First-principles data

[r²SCAN with half a core hole] amorphous InGaO_x (In/Ga = 1/2), O atom (of a hydroxyl; neighbours Ga at 1.86 Å (which has 4 O), Ga at 1.88 Å (5 O); H at 0.994 Å; 0.99 Å from the defect) at interstitial H (charge +1; as a hydroxyl; nearest metals Ga at 2.5 Å, Ga at 2.6 Å, Ga at 2.8 Å, Ga at 2.9 Å and In at 3.1 Å) (remark: such values missed their lab check; a learned potential made the glass; includes a lasting rearrangement of the glass): O K-edge absorption onset shift relative to the same atom without the defect = 1.95 eV, ΔE_centroid (O K-edge XAS, relative to the same atom without the defect) = 1.69 eV
[LAK with a full core hole on r²SCAN geometries] amorphous In-Ga-Zn-O (In:Ga:Zn = 3:2:1), O atom (neighbours Ga at 1.82 Å (which has 4 O), In at 2.11 Å (5 O), In at 2.12 Å (6 O); 2.75 Å from the defect) at an O vacancy (charge +2; the missing O was bonded to 1 In and 2 Ga; nearest metals In at 2.2 Å, Ga at 2.4 Å, Ga at 3.2 Å, In at 3.7 Å and Ga at 3.8 Å) (remark: such values missed their lab check; a learned potential made the glass): O K-edge absorption onset shift relative to the same atom without the defect = 0.18 eV, ΔE_centroid (O K-edge XAS, relative to the same atom without the defect) = -0.15 eV